[r2SCAN+rVV10] monoclinic ZrTl2O3 (space group P2_1/m, #11): work of adhesion to Al(111) by r2SCAN+rVV10 = 0.33 J/m², energy of the interface with Al(111) by r2SCAN+rVV10 = 0.94 J/m², wetting ratio with Al(111) by r2SCAN+rVV10 = 0.15
[r2SCAN+rVV10] tetragonal Ga2Y4O (space group I4/mmm, #139): work of adhesion to Al(111) by r2SCAN+rVV10 = 1.87 J/m², energy of the interface with Al(111) by r2SCAN+rVV10 = 0.28 J/m², wetting ratio with Al(111) by r2SCAN+rVV10 = 0.854
[r2SCAN+rVV10] tetragonal Ga2Sc4O (space group I4/mmm, #139): work of adhesion to Al(111) by r2SCAN+rVV10 = 2.01 J/m², energy of the interface with Al(111) by r2SCAN+rVV10 = 0.20 J/m², wetting ratio with Al(111) by r2SCAN+rVV10 = 0.917
[r2SCAN+rVV10] Ta3Al2C (space group P4132): work of adhesion to Al(111) by r2SCAN+rVV10 = 3.10 J/m², wetting ratio with Al(111) by r2SCAN+rVV10 = 1.416